First-principles data

In experiments on BaS (cubic, Fm-3m), the electron affinity is 0.84 eV (800 K). At the GGA-PBEsol level, the (110) surface of rock-salt BaS in Fm-3m (6.7 Å film) shows an electron affinity of 2.4 eV.
According to PBE0@PBE, ordered AlP0.75As0.25(010) in No. 8 (film thickness 3.9 Å) has an electron affinity of 3.2 eV.
At the RPBE+D3(BJ) level, orthorhombic AgCsCl2(001) (film thickness 8.7 Å) shows an electron affinity of 2.5 eV.
At the rev-vdW-DF2 level, a nanosheet of CdCl2 in No. 166 (layer count 2) shows an electron affinity of 4.5 eV.